ordered Hg0.2Zn0.8S in I-4, #82, neutral missing S atom (next to 1 Hg and 3 Zn), vs. pure elements, 30 atoms/cell / HSE06 hybrid DFT (remark: doubtful: it includes the strain energy of another functional's geometry) / ΔEf: 2.40 eV
HfB12 in Fm-3m, (001) surface, 11.0 Å film / r2SCAN meta-GGA / computed band-gap energy: 0.00 eV
intermetallic Mg2YAu in Cmcm, #63, (100) surface plane, slab thickness = 10.9 Å / DFT-LDA / N(E) within ~0.2 eV of EF: 0.713 states/eV per atom
indium gold zirconium telluride InAuZrTe3 in P2_1/m, #11, (010) surface plane, slab thickness = 6.1 Å / DFT (PBEsol) / mean NN distance: 2.774 Å / extent of the slab's atomic coordinates along the surface normal: 5.398 Å / shortest interatomic distance: 2.645 Å
intermetallic Ag4Cu in C2/m, #12, (001) surface plane, slab thickness = 11.4 Å / DFT (PBEsol) / surface energy per unit area: 1.20 J/m2
cerium osmium silicide CeOs2Si2 in I4/mmm, #139, (100) surface plane, slab thickness = 4.2 Å / DFT (PBEsol) (remark: doubtful) / N(E) within ~0.2 eV of EF: 1.022 states/eV per atom
intermetallic Ta3Pd in Pm-3n, #223 / EAM (force field) / modulus of rigidity (Hill average): 48.31 GPa / E_VRH: 132.9 GPa / elastic constant C11: 301.4 GPa / elastic constant C12: 116.7 GPa / elastic constant C44: 30.34 GPa / maximum zone-centre phonon frequency ω_max of the modelled cell: 206.4 cm⁻¹
Cu2HfSSe2 in C2/m, #12, (001) surface plane, slab thickness = 6.6 Å / HSE06 hybrid DFT / computed minimum vertical band gap: 1.413 eV